C3H15Cl3MnNO3P in P21 was studied in r2SCAN+rVV10, where its VB effective density of states at 300 K equals 6.1e+20 per cm³, its energy separation to the next valence band of the same spin equals 0.00 eV and its energy offset to the valence-band maximum of the other spin channel equals 1.91 eV. Np3PN6 in Cmc21 was studied in r2SCAN meta-GGA, where its VB effective density of states at 300 K equals 1.9e+20 per cm³, its energy separation to the next valence band of the same spin equals 0.03 eV and its energy offset to the valence-band maximum of the other spin channel equals 1.05 eV. Within r2SCAN+U+rVV10, KPbMnCl6 in C2/c is found to have a VB effective density of states at 300 K of 8.7e+19 per cm³, an energy separation to the next valence band of the same spin of 0.00 eV and an energy offset to the valence-band maximum of the other spin channel of 0.20 eV. CsPbVI6 in P1 was studied in r2SCAN+U+rVV10, where its VB effective density of states at 300 K equals 1.4e+20 per cm³, its energy separation to the next valence band of the same spin equals 0.05 eV and its energy offset to the valence-band maximum of the other spin channel equals 0.06 eV.